Simulation summary

compound  space group  case  theory  remark  result
VCoSi  Pnma  (100) surface, 5.9 Å film  RPBE  doubtful: it includes the strain energy of another functional's geometry  E_surf 3.07 J/m2
PbCdSSe  R3m  (11-20) face, 4.2 Å film  GGA-PBE  -  E_vac − E_VBM 5.30 eV
CdCl2  R-3m  sheet, 2 layers  PBE+D3(BJ)  -  mean NN distance 2.649 Å; vertical distance between the top and bottom atoms 8.812 Å; mean interlayer distance 5.902 Å
Rb2Sn2Cl5Br  Cmmm  -  GGA-PBEsol  -  average volume per atom 34.1 Å³ per atom
PdNiGeSi  Pmn2_1  (100) face, 5.0 Å film  r2SCAN meta-GGA  -  workfunction 4.53 eV
Bi2Sb2SeTe5  C2/m  2D sheet, 1 layer  r2SCAN+rVV10  -  electron affinity χ 4.37 eV
Mg2PCl  P3m1  (11-20) surface, 7.9 Å film  TPSS  -  electron affinity χ 3.24 eV
In2GaSeS3  P3m1  -  rev-vdW-DF2  -  DOS near EF (about ±0.4 eV) 0.380 states/eV per atom